Simulation summary

r²SCAN+rVV10 gives initially bare Cu(111), after adsorbing 18.2 F per nm² (0.66 nm² cell) (remark: a rebuilt layer, which a real surface needn't reach; this method missed its lab check on level shifts) a work function of 6.46 eV and a ΔΦ relative to the unmodified surface of 1.51 eV.